Computed values

- TiN (Fm-3m), ordered alloy with Ir on 1 of 8 Ti sites, neutral Ti7IrN8 cell of symmetry Fm-3m, in tension along [100], other stresses relaxed: r2SCAN meta-GGA transverse strain perpendicular to the loading direction and to [010] at 1% tensile strain -0.3 %, transverse strain perpendicular to the loading direction and to [010] at 1.75% tensile strain -0.5 %, transverse strain perpendicular to the loading direction and to [010] at 2.5% tensile strain -0.8 %, transverse strain perpendicular to the loading direction and to [010] at 5% tensile strain -1.4 %, transverse strain perpendicular to the loading direction and to [010] at 7.5% tensile strain -2.0 %, transverse strain perpendicular to the loading direction and to [010] at 10% tensile strain -2.4 %
- SiC (No. 186), wurtzite structure, in tension along [2-1-10], other stresses relaxed: r2SCAN meta-GGA transverse strain along [0001] at 1% tensile strain -0.1 %, transverse strain along [0001] at 2.5% tensile strain -0.2 %, transverse strain along [0001] at 5% tensile strain -0.4 %, transverse strain along [0001] at 7.5% tensile strain -0.5 %, transverse strain along [0001] at 10% tensile strain -0.7 %, transverse strain along [0001] at 12.5% tensile strain -0.9 %
- MgF2 (P42/mnm), rutile-type structure, in tension along [001], other stresses relaxed: r2SCAN meta-GGA (remark: past the first instability in r2SCAN) transverse strain perpendicular to the loading direction and to [100] at 20% tensile strain -4.4 %, transverse strain perpendicular to the loading direction and to [100] at 22.5% tensile strain -4.8 %, transverse strain perpendicular to the loading direction and to [100] at 25% tensile strain -5.1 %, transverse strain perpendicular to the loading direction and to [100] at 27.5% tensile strain -5.4 %, transverse strain perpendicular to the loading direction and to [100] at 30% tensile strain -5.7 %, transverse strain perpendicular to the loading direction and to [100] at 32.5% tensile strain -5.9 %
- CuI (F-43m), in tension along [100], other stresses relaxed: r2SCAN meta-GGA transverse strain along [010] at 15% tensile strain -5.2 %, transverse strain along [010] at 17.5% tensile strain -5.8 %, transverse strain along [010] at 20% tensile strain -6.4 %, transverse strain along [010] at 22.5% tensile strain -7.0 %, transverse strain along [010] at 25% tensile strain -7.5 %, transverse strain along [010] at 27.5% tensile strain -8.0 %
- W (Im-3m), ordered alloy with Ru on 1 of 16 W sites, neutral W15Ru cell of symmetry Pm-3m, in tension along [100], other stresses relaxed: r2SCAN meta-GGA transverse strain along [010] at 1% tensile strain -0.3 %, transverse strain along [010] at 2.5% tensile strain -0.7 %, transverse strain along [010] at 5% tensile strain -1.4 %, transverse strain along [010] at 7.5% tensile strain -2.1 %, transverse strain along [010] at 10% tensile strain -2.9 %, transverse strain along [010] at 12.5% tensile strain -3.7 %
- AlAs (No. 216), under a constant hydrostatic tension of 2 GPa, in tension along [111], other stresses relaxed, stress and strain counted from the hydrostatic state: r2SCAN meta-GGA transverse strain perpendicular to the loading direction and to [1-10] at 15% tensile strain -1.3 %, transverse strain perpendicular to the loading direction and to [1-10] at 17.5% tensile strain -1.3 %
- NbSi2 (No. 180), C40 structure, in tension along [0001], other stresses relaxed: r2SCAN meta-GGA (remark: past the first instability in r2SCAN) transverse strain along [2-1-10] at 17.5% tensile strain -2.5 %, transverse strain along [2-1-10] at 20% tensile strain -2.8 %, transverse strain along [2-1-10] at 22.5% tensile strain -3.1 %
- Cu (Fm-3m), ordered alloy with Ga on 1 of 16 Cu sites, neutral Cu15Ga cell of symmetry Im-3m, in tension along [110], other stresses relaxed: r2SCAN meta-GGA transverse strain perpendicular to the loading direction and to [001] at 1% tensile strain 0.2 %, transverse strain perpendicular to the loading direction and to [001] at 2.5% tensile strain 0.4 %, transverse strain perpendicular to the loading direction and to [001] at 5% tensile strain 1.0 %, transverse strain perpendicular to the loading direction and to [001] at 6.2% tensile strain 1.3 %, transverse strain perpendicular to the loading direction and to [001] at 6.9% tensile strain 1.6 %, transverse strain perpendicular to the loading direction and to [001] at 7.5% tensile strain 1.8 %
- TiSi2 (P6222), C40 structure, in tension along [2-1-10], other stresses relaxed: r2SCAN meta-GGA transverse strain perpendicular to the loading direction and to [0001] at 1% tensile strain -0.1 %, transverse strain perpendicular to the loading direction and to [0001] at 2.5% tensile strain -0.3 %, transverse strain perpendicular to the loading direction and to [0001] at 5% tensile strain -0.4 %, transverse strain perpendicular to the loading direction and to [0001] at 7.5% tensile strain -0.6 %, transverse strain perpendicular to the loading direction and to [0001] at 10% tensile strain -0.7 %, transverse strain perpendicular to the loading direction and to [0001] at 12.5% tensile strain -0.9 %
- LiF (No. 225), in tension along [111], other stresses relaxed: r2SCAN meta-GGA (remark: past the first instability in r2SCAN) transverse strain perpendicular to the loading direction and to [1-10] at 32.5% tensile strain 0.8 %, transverse strain perpendicular to the loading direction and to [1-10] at 35% tensile strain 1.2 %, transverse strain perpendicular to the loading direction and to [1-10] at 37.5% tensile strain 1.7 %, transverse strain perpendicular to the loading direction and to [1-10] at 40% tensile strain 2.2 %, transverse strain perpendicular to the loading direction and to [1-10] at 42.5% tensile strain 2.6 %, transverse strain perpendicular to the loading direction and to [1-10] at 45% tensile strain 3.3 %
- ZrB2 (No. 191), AlB2-type structure, in tension along [10-10], other stresses relaxed: r2SCAN meta-GGA transverse strain perpendicular to the loading direction and to [-12-10] at 1% tensile strain -0.3 %, transverse strain perpendicular to the loading direction and to [-12-10] at 2.5% tensile strain -0.6 %, transverse strain perpendicular to the loading direction and to [-12-10] at 5% tensile strain -1.2 %, transverse strain perpendicular to the loading direction and to [-12-10] at 7.5% tensile strain -1.9 %, transverse strain perpendicular to the loading direction and to [-12-10] at 8.8% tensile strain -2.4 %, transverse strain perpendicular to the loading direction and to [-12-10] at 10% tensile strain -2.8 %
- ZrN (No. 225), in tension along [211], other stresses relaxed: r2SCAN meta-GGA transverse strain perpendicular to the loading direction and to [01-1] at 15% tensile strain -3.7 %, transverse strain perpendicular to the loading direction and to [01-1] at 16% tensile strain -3.9 %, transverse strain perpendicular to the loading direction and to [01-1] at 17.5% tensile strain -4.1 %, transverse strain perpendicular to the loading direction and to [01-1] at 20% tensile strain -4.4 %
- ScAl3 (No. 221), L12 structure, under a constant hydrostatic tension of 2 GPa, in tension along [100], other stresses relaxed, stress and strain counted from the hydrostatic state: r2SCAN meta-GGA (remark: past the first instability in r2SCAN) transverse strain perpendicular to the loading direction and to [010] at 27.5% tensile strain -2.9 %, transverse strain perpendicular to the loading direction and to [010] at 30% tensile strain -3.0 %, transverse strain perpendicular to the loading direction and to [010] at 32.5% tensile strain -3.2 %, transverse strain perpendicular to the loading direction and to [010] at 35% tensile strain -3.5 %
- Mo (No. 229), ordered substitutional alloy with Ru occupying 1/16 of the Mo sites, neutral Mo15Ru cell of symmetry Pm-3m, in tension along [100], other stresses relaxed: r2SCAN meta-GGA transverse strain along [010] at 12.5% tensile strain -3.5 %, transverse strain along [010] at 13.8% tensile strain -4.0 %, transverse strain along [010] at 15% tensile strain -4.5 %
- SnS2 (No. 164), 1T polytype, in tension along [2-1-10], other stresses relaxed: r2SCAN+rVV10 transverse strain perpendicular to the loading direction and to [01-10] at 15% tensile strain -5.3 %
- TaN (No. 187), WC-type structure, in tension along [2-1-13], other stresses relaxed: r2SCAN meta-GGA transverse strain along [01-10] at 1% tensile strain -0.2 %, transverse strain along [01-10] at 2.5% tensile strain -0.5 %, transverse strain along [01-10] at 5% tensile strain -0.9 %, transverse strain along [01-10] at 7.5% tensile strain -1.3 %, transverse strain along [01-10] at 10% tensile strain -1.7 %, transverse strain along [01-10] at 12.5% tensile strain -2.0 %